Simulation summary

Crystal & Space group & Case & Theory & Remark & Result \\
\hline
(1 0 1) Ag4Cu surface & P4/mmm & 8.4 Å thick & r2SCAN & - & mean nearest-neighbour (NN) spacing 2.695 Å; film thickness measured between the outermost atomic centers 7.662 Å; closest atom–atom distance 2.427 Å \\
CaRh6Ge3Sb & P-6m2 & neutral interstitial boron, 33-site supercell & r2SCAN & - & largest displacement of a host atom 0.330 Å \\
(11-20) ordered AlP0.2As0.2Sb0.6 surface & R3m & 8.4 Å thick & HSE12 & - & calculated band-gap energy 1.7 eV \\
ZrVO4F & C2/m & niobium substitutional on vanadium, substitution level 1/4 & r²SCAN0 & - & calculated maximum bandgap in the neighbourhood of the Fermi energy 5.500 eV; calculated energy of the lowest unoccupied state relative to the highest occupied state 5.500 eV \\
MgCo5Ga4 & P4/mmm & - & PBEsol & - & B0 170 GPa \\
MoCo2 & P63/mmc & (10-10) surface, 8.0 Å film & PBEsol & doubtful & calculated band-gap energy 0.0 eV \\
YZnSn & P6_3/mmc & - & r²SCAN+SOC & - & electronic density of states near the Fermi level (within about 0.4 eV) 0.174 states/eV per atom \\
Hf2TaC2N & P3m1 & - & OFR2 & doubtful: it includes the strain energy of another functional's geometry & heat of formation -1.3 eV/atom \\
(1 0 0) LaNi2Si2 surface & P4/nmm & 6.1 Å thick & HSE06 & - & calculated band-gap energy 0.0 eV \\
Ru3Pt2Ag & Cm & - & r²SCAN+SOC & - & electronic density of states near the Fermi level (within about 0.2 eV) 1.060 states/eV per atom \\
HgGa4P4Se & Cm & As substituting for P (site 1 of 4), 1 in 12 & r²SCAN+D3(BJ)-ATM+SOC & - & substitutional energy 0.1 eV \\
epsilon-InSe & P-6m2 & rhenium substitutional on indium (site 1 of 2), Re doping level: 25% & rVV10 & doubtful & net spin magnetization integrated over the cell 0.272 μ_B; maximum local spin moment 0.191 μ_B \\